With r²SCAN+rVV10, we obtain for TlVCl<sub>6</sub> [R-3] a ΔE<sub>f</sub> of -1.3 eV/atom. With r2SCAN, we obtain for YRuRh<sub>2</sub>Ga<sub>4</sub> [R-3m] a real part of the dielectric constant at a wavelength of 633 nm of -0.57 and an Im(ε) at 633 nm of 19. With r²SCAN+rVV10, we obtain for C<sub>7</sub>H<sub>16</sub>NPSi [P2<sub>1</sub>/m] an average N Bader charge of -1.63 e, an average H Bader charge of 0.03 e, an average Si Bader charge of 2.99 e, an average C Bader charge of -0.37 e and an average P Bader charge of 0.83 e. With r2SCAN, we obtain for ScPd<sub>4</sub>Au<sub>5</sub> [P-1] a number of 3d electrons per scandium atom in filled states of 1.7, a centroid of the occupied Sc 3d PDOS (E<sub>F</sub> = 0) of -3.11 eV, a number of 4d electrons per palladium atom in filled states of 9.4, a centroid of the occupied Pd 4d PDOS (E<sub>F</sub> = 0) of -2.48 eV, a number of 5d electrons per gold atom in filled states of 9.7 and a centroid of the occupied Au 5d PDOS (E<sub>F</sub> = 0) of -4.40 eV. With r2SCAN, we obtain for Ba<sub>2</sub>MgGa<sub>3</sub> [Cm] a ρλ along the worst axis of 28.9 ×10⁻¹⁶ Ω m². Calculations on Rh<sub>7</sub>Pd [Fm-3m] with r2SCAN yield an electric field gradient V<sub>zz</sub> at Pd of 0.00 ×10²¹ V/m². With r2SCAN, we obtain for Ti<sub>2</sub>Ir<sub>3</sub>Zn [P4/mmm] an optical absorption per unit volume of a small spherical particle in water between 400 and 700 nm of 9.6 μm²/μm³ and an optical absorption per unit volume of a small spherical particle in water between 700 and 1350 nm of 3.9 μm²/μm³. Calculations on Zr<sub>2</sub>Ti<sub>4</sub>Ga<sub>3</sub>C<sub>3</sub> [C2/c] with r2SCAN yield a ΔE<sub>f</sub> of -0.9 eV/atom.